Computed values

DFT (PBE) predicts that AlGaPSb (space group P3m1) has a shear modulus (Hill average) of 32.10 GPa, a Young's modulus (Hill average) of 80.75 GPa, an elastic constant C11 of 99.42 GPa, an elastic constant C12 of 36.66 GPa, an elastic constant C13 of 24.26 GPa and an elastic constant C33 of 132.5 GPa.

MACE-MPA-0 (machine-learned potential) predicts that Al2In2HgCdO8 (space group Pm) has a shear modulus (Hill average) of 36.51 GPa, a Young's modulus (Hill average) of 100.8 GPa, a highest zone-centre vibration of the computed cell of 625.4 cm⁻¹, an energy of mixing from HgInAlO4 and CdInAlO4 in the R3m structure of -0.243 meV/atom, a Poisson's ratio (Hill average) of 0.380 and a longitudinal speed of sound in a polycrystal of 5.305 km/s.